Formula & Space group & Theory & Lowest Γ-point phonon frequency excluding acoustic modes (imaginary reported as negative) [cm⁻¹] \\
\hline
Ga3NPSb & P3m1 & PBEsol & 44.61 \\